DFT results

1. Mo (Im-3m), Si_Mo–Cl_Mo defect pair, 108-site supercell, r = 3.58 Å, lattice-site spacing 3.15 Å, no neighbours of the host in common: PBEsol on rescaled r2SCAN geometries (remark: the same calculation in r2SCAN missed its lab check on indium's pairs in Cu and Ag; may not be converged with the k-mesh) binding energy E<sub>b</sub> (positive values indicate an attractive interaction) -0.062 eV
2. amorphous In-Ga-Zn oxide (In:Ga:Zn = 1:4:1), O atom (neighbours Ga at 1.86 Å (which has 4 O), Ga at 1.89 Å (5 O), In at 2.08 Å (4 O); 3.21 Å from the defect) at an O vacancy holding one H (charge 0; as H on metal; the missing O was bonded to 1 In and 2 Ga; nearest metals Ga at 1.7 Å, Ga at 2.1 Å, In at 3.0 Å, Ga at 3.2 Å and Ga at 3.3 Å): LAK on r2SCAN geometries (remark: not checked against measurements; a learned potential made the glass; it may ionize in a larger cell; this form is never the stable one in HSE06) contact hyperfine parameter for O-17 -53.1 MHz, ¹⁷O hyperfine coupling A<sub>xx</sub> (smallest-magnitude principal value) -44.1 MHz, intermediate-magnitude ¹⁷O A-tensor principal component -44.4 MHz, principal ¹⁷O hyperfine coupling constant of largest magnitude -70.8 MHz
3. HfN (Fm-3m), C interstitial migration, ground state C on a N site with the N atom pushed out, 1 bar each of CH<sub>4</sub> and H<sub>2</sub>, dilute limit, no compound formation: r2SCAN+rVV10 + harmonic transition-state theory on rescaled r2SCAN geometries and vibrations (remark: not checked against measurements; reaching this path from the most stable site may cost more) log10 permeability in atoms/(m·s) at 100 °C -72.0, log10 permeability in atoms/(m·s) at 400 °C -27.5, log10 permeability in atoms/(m·s) at 800 °C -6.6
4. orthorhombic Sb<sub>2</sub>Se<sub>3</sub> (Pnma), substitutional Sn on the Se site, Wyckoff position 4c, coordinated by 3 Sb at an average distance of 2.87 Å: r2SCAN+rVV10 with HSE06 band edges (remark: a further charge may be stable; a lower state may be missing) lowest charge state that is stable -2 e
5. 4H-SiC (P6<sub>3</sub>mc), complex of substitutional Mg on the Si site and a Si-on-C antisite, 4H polytype, charge -1, spin 1/2, on the quasi-cubic site of C and the quasi-cubic site of Si, about C3v symmetry, nucleus: Mg with 4 C at 2.03 to 2.41 Å and 4 Si at 2.40 to 2.64 Å, part of the defect, 2.4 Å from the atom with the most spin: DD-PBE0 on HSE06 geometries C<sub>Q</sub>(²⁵Mg) 19.9 MHz, integrated spin magnetization in the atom's Voronoi volume 0.079 electrons
6. gas-phase dissociative ionization e⁻ + Sb(OH)(OiPr)2 → Sb(OH)(OiPr) + OiPr⁺ (rearranged) + 2 e⁻: ωB97M-V//ωB97X-D3(BJ) (remark: not checked against measurements) 0 K thermochemical threshold energy 8.93 eV
7. AlSb (F-43m), tellurium on the antimony sublattice at the Sb-core 30° Shockley partial dislocation, Burgers vector 1/6⟨112⟩, line along ⟨110⟩, glide plane (111), core structure: glide set, with its core atoms paired along the line, one defect per 17.5 Å of line: r2SCAN d<sub>min</sub>(Te–X) in bulk, X = any neighboring atom, charge state +1 2.77 angstrom, net charge on the tellurium atom from Löwdin population analysis, for the bulk defect with total charge +1 0.12 e
8. ferroelectric o-phase (Pca21) Hf<sub>0.5</sub>Zr<sub>0.5</sub>O<sub>2</sub> (111) layer between two grounded Ru (0001) contacts, 6 cation monolayers, chemically ordered alloy, epitaxially strained hcp Ru, ideal abrupt monodomain, nonpolar reference cubic fluorite, Mo substituted for the electrode metal in the plane next to the film at the top interface, P pointing toward the bottom, away from the top interface: HSE06 band edges on the r2SCAN+rVV10 line-up (remark: this method missed its lab check) n-type Schottky barrier with polarisation pointing away from the interface 1.59 eV, n-type SBH (polarization into the interface) 2.47 eV, hole injection barrier at the electrode from which the polarization points away 4.16 eV, Φ<sub>p</sub> (P pointing toward the interface) 3.29 eV
9. CF<sub>4</sub> on unpassivated, bare Ni(111), non-dissociative adsorption, θ = 1.20 nm⁻²: rev-vdW-DF2 (remark: the same calculation in r2SCAN+rVV10 missed its lab check) E<sub>ad</sub> (negative values indicate attraction to the surface) -0.15 eV
10. amorphous gallium-zinc oxide (5:1 Ga:Zn), Ga atom (bonded to 4 O; 2.73 Å from the defect) at an O vacancy with one H 3.9 Å away (charge +1; as H on metal; the missing O was bonded to 3 Ga; the metals nearest to the vacant site are Ga at 1.8 Å, Ga at 2.1 Å, Ga at 2.4 Å, Ga at 2.9 Å and Ga at 3.2 Å): r2SCAN (remark: such values missed their lab check; a learned potential made the glass; the sign means little, as η is near 1) ⁷¹Ga quadrupole coupling constant (C_Q) 13.3 MHz, asymmetry parameter of the nuclear quadrupole interaction 0.97
11. additional Ti atom in carbon-doped oxide (SiCOH) with one methyl per Si atom, charge q = +1, average of all cells: HSE06 on r2SCAN geometries (remark: not checked against measurements; the glass is a bond-switching model; a saddle is unconfirmed; an electronic state is unsure; a lower path may be missing) E<sub>m</sub> for migration 10 Å away from the lowest-energy site 1.88 eV
12. amorphous In-Zn oxide (In:Zn = 1:5), In atom (with a share of the trapped electrons; neighbours O at 2.13, 2.14 and 2.15 Å; nearest metal Zn at 2.50 Å; 3.14 Å from the defect) at interstitial H (charge -1; as a hydroxyl; nearest metals Zn at 2.5 Å, Zn at 2.6 Å, Zn at 2.6 Å, Zn at 2.7 Å and In at 2.7 Å): HSE06 on r2SCAN geometries (remark: such values missed their lab check, which had only other elements; a learned potential made the glass; it may ionize in a larger cell; metals trap two of the electrons, and in HSE06 such forms are almost never as stable as charge +1; includes a lasting rearrangement of the glass) ¹¹⁵In quadrupole coupling C_Q (eQV_zz/h) 358 MHz, asymmetry parameter of the nuclear quadrupole interaction 0.59
13. alpha-quartz GeO<sub>2</sub>, complex of substitutional Hf on the Ge site and substitutional Si on the Ge site, charge 0, atom: Si with 4 O at 1.61 to 1.64 Å, part of the defect: r2SCAN ground-state Bader charge of Si 3.23 e
14. In-Ga-Zn oxide (amorphous, 1:1:2 metal atomic ratio), O atom (bonded to 1 In, 1 Ga and 1 Zn; 3.14 Å from the defect) at an O vacancy (charge 0; the missing O was bonded to 2 In and 1 Ga; nearest metals Ga at 1.5 Å, In at 1.7 Å, In at 2.2 Å, Ga at 3.3 Å and Ga at 3.5 Å): LAK on r2SCAN geometries (remark: such values missed their lab check; a learned potential made the glass) ¹⁷O NMR quadrupolar coupling parameter C_Q 4.77 MHz
15. amorphous Si<sub>2</sub>N<sub>2</sub>O surface with 1.7 NH<sub>2</sub>/nm², 3.4 OH/nm² and 3.4 NH/nm², etch step (*N)(*O)2Si(NH2) + HCl(g) → (*O)2SiCl(NH2) + *NH (HCl breaking the Si-N back bond), reacting Si: initial d(Si-O) = 1.63, 1.64 Å, d(Si-N) = 1.71, 1.72 Å, 1.72 Å bond broken, 1.18 nm² supercell: r2SCAN+rVV10 (remark: a proton is already shared or passed in the adsorbed state; one patch of a glass that a learned potential made; one site of one small amorphous model; the surface is metastable, as it has a lower form) ΔZPE‡ (relative to the adsorbed state) -0.12 eV, ZPE correction to the reactant adsorption energy 0.13 eV
16. SiO<sub>2</sub>(101) (α-cristobalite, 4.9 single silanols/nm²), reaction O-H* + Si(OMe)4 → O-Si(OMe)3* + MeOH (first ligand exchange), simulation box cross-sectional area: 1.63 nm2: transition-state theory on rev-vdW-DF2//r2SCAN+rVV10 (remark: r2SCAN+rVV10 missed its lab check on barriers; a higher saddle may lie on the way) base-10 log of the elementary-step rate constant, in s⁻¹, from the adsorbed initial state at 100 °C -0.1, base-10 log of the elementary-step rate constant, in s⁻¹, from the adsorbed initial state at 200 °C 2.3, base-10 log of the elementary-step rate constant, in s⁻¹, from the adsorbed initial state at 300 °C 3.9, base-10 log of the elementary-step rate constant, in s⁻¹, from the adsorbed initial state at 400 °C 5.0
17. gaseous PMe2(tBu), name: (tert-butyl)dimethylphosphine: ωB97M-V//ωB97X-D3(BJ) positive-ion energy change on relaxing from the neutral's geometry -0.67 eV
18. CoTi (Pm-3m), C interstitial migration, at the energy maximum along the 3D migration pathway, 3 Co and 4 Ti around C, host Co pushed off regular sites: r2SCAN (remark: run without spin, though r2SCAN and PBEsol would make the crystal ferromagnetic) Bader charge on C -1.56 e, volume of the C atom's Bader basin 10.7 Å^3
19. monoclinic HfO<sub>2</sub> (P2<sub>1</sub>/c), complex of substitutional In on the Hf site and a Cu interstitial defect, charge +1, spin 1/2, about C1 symmetry, nucleus: Cu with 4 O at 1.90 to 1.93 Å, 1 In at 2.51 Å and 1 Hf at 2.58 Å, part of the defect and with the most spin: HSE06 (remark: transition-metal guests' couplings missed their lab check; much of the isotropic part may be the PAW potential's error; the orbital term is left out, and may be large) ⁶³Cu isotropic hyperfine constant -367 MHz
20. C substituting for Si at the coincidence interface of C54 TiSi<sub>2</sub>(001) with Ti-terminated TiN(111), one solute atom per 1.38 nm², matched at 7:19 surface cells, rotated by 4.2°, TiN strained by -3.1% and -3.6%, with a the shortest axis and c the longest: PBEsol (remark: the same calculation in r2SCAN missed its lab check; an idealized interface, with no sites tried inside the TiN; the host has moments that may be an artifact; the interface was relaxed in a higher electronic state; the fracture surfaces are metastable; the conductor would break within itself first) solute-induced change in the work of separation per solute atom in the Rice-Wang model, solute on the TiN side after fracture (negative = embrittling) -0.03 eV
21. interstitial O in amorphous In-Ga-Zn-O with an In:Ga:Zn atomic ratio of 2:1:1, charge -1, with O bonded to Ga at 1.82 Å, Zn at 2.04 Å, In at 2.13 Å: r2SCAN (remark: a learned potential made the glass) q<sub>Bader</sub> of that O -1.09 e
22. wurtzite AlN (P63mc), Ge on Al's site next to a vacancy of N, charge -3, spin 1/2, about Cs symmetry, nucleus: Ge with 3 Al at 2.34 to 2.37 Å, part of the defect and with the most spin: r2SCAN on HSE06 geometries ⁷³Ge quadrupolar coupling constant -105 MHz, integrated spin magnetization in the atom's Voronoi volume 0.380 electrons
23. amorphous In-Ga-Zn oxide (In:Ga:Zn = 3:1:1), O atom (neighbours Ga at 1.88 Å (which has 4 O), Zn at 2.14 Å (4 O), In at 2.14 Å (5 O), In at 2.18 Å (6 O); 2.6 Å from the defect) at an O vacancy (charge 0; the missing O was bonded to 2 In and 2 Zn; nearest metals Zn at 1.4 Å, Zn at 1.5 Å, In at 2.4 Å, In at 2.6 Å and Zn at 3.6 Å): LAK ΔSCF on r2SCAN geometries (remark: not checked against measurements; a learned potential made the glass) ΔBE(O 1s) relative to the O mean in the defect-free film 0.47 eV
24. BP (F-43m), tensile loading in the [100] direction, uniaxial stress state: r2SCAN transverse strain along [010] at 15% tensile strain -1.3 %, transverse strain along [010] at 17.5% tensile strain -1.2 %, transverse strain along [010] at 20% tensile strain -1.2 %, transverse strain along [010] at 22.5% tensile strain -1.0 %, transverse strain along [010] at 25% tensile strain -0.8 %, transverse strain along [010] at 27.5% tensile strain -0.6 %
25. an O vacancy near the interface of amorphous Al2O3 on monolayer MoS2, 3.8 Å into the amorphous Al2O3 from interface 2, at a site bonded to 3 Al: r2SCAN+rVV10 (remark: one site in one model; a nearby site is lower; a lower state of another sort isn't counted; not converged with the cell's size; a lower structure may be missing; the same calculation in HSE06 missed its lab check) defect level (+2/+1) above the valence band edge of monolayer MoS<sub>2</sub> 1.65 eV
26. CuI (F-43m), tensile loading in the [100] direction, uniaxial stress state: r2SCAN (remark: past the first instability in r2SCAN) transverse strain along [010] at 30% tensile strain -8.4 %, transverse strain along [010] at 32.5% tensile strain -8.7 %, transverse strain along [010] at 35% tensile strain -9.0 %, transverse strain along [010] at 37.5% tensile strain -9.3 %, transverse strain along [010] at 40% tensile strain -9.5 %, transverse strain along [010] at 42.5% tensile strain -9.7 %
27. cubic diamond (C), complex of a single vacancy and a H interstitial defect, charge -2, Cs symmetry, local vibrational mode: the highest of 2, mainly a stretch of C-H: PBEsol at r2SCAN's lattice (remark: may depend on the cell's size and k-points; rough, as the stretch pulls hard on its neighbours) ω<sub>harm</sub> 2552 1/cm
28. beta-Ga<sub>2</sub>O<sub>3</sub>, substitutional Gd on the Ga site, charge-neutral, on the Ga(oct) sublattice: r2SCAN minimum principal value of the onsite force-constant tensor Φ<sub>ii</sub> of the gadolinium atom 14.4 eV/Å², on-site force constant of Gd along the intermediate principal axis 19.9 eV/Å², on-site IFC of Gd (stiffest axis) 24.2 eV/Å²
29. extra O atom at an interstitial site near the amorphous ZrO<sub>2</sub>/amorphous Al<sub>2</sub>O<sub>3</sub> interface, 2.6 Å from interface 2 in a-Al<sub>2</sub>O<sub>3</sub>, coordinated by 2 Al and 1 O in the +2 charge state and by 3 Al in the -2 charge state: HSE06 (remark: one site in one model; the defect moves or rebonds away from this site; not converged with the cell's size; its depth differs with its charge; this method missed its lab check) effective correlation energy U_eff at charge state -1 -0.41 eV
30. the reaction SiH3Cl* → SiH3* + Cl* on Si-terminated PtSi(011) (axes b < a < c) precovered with 17.7 Pt per nm², 1.58 nm² cell: harmonic transition-state theory on RPBE//rev-vdW-DF2 (remark: an adsorbed state may be short-lived; it may split as it lands; the path may rise further; only an estimate, as no saddle converged; further bonds break past the saddle; the reactant is unbound in this method, so this means little) log10(k<sub>f</sub>/s⁻¹) at 200 °C 11.3, log10(k<sub>f</sub>/s⁻¹) at 300 °C 11.5, log10(k<sub>f</sub>/s⁻¹) at 400 °C 11.5
31. bare Ge(111)-(2×2) surface with adatoms, reaction H2O(g) → OH* + H* (dissociative adsorption; OH goes to the Ge adatom and H to the Ge rest atom) at an adatom and the nearest rest atom (bare Ge and bare Ge), slab model with a 1.66 nm² lateral cell: rev-vdW-DF2//r2SCAN+rVV10 (remark: not checked against measurements) adsorption energy before reaction (negative if bound) -0.24 eV, reaction energy with the separated reactants as the zero of energy, to the product -0.47 eV
32. rhombohedral LaAlO3 (R-3c), P on La's site, with the pure elements as reservoirs: rev-vdW-DF2 with HSE06 band edges (remark: not checked against measurements) E<sub>form</sub> (E<sub>F</sub> at midgap) 7.46 eV, favored charge state for the Fermi level at the gap center 0.00 e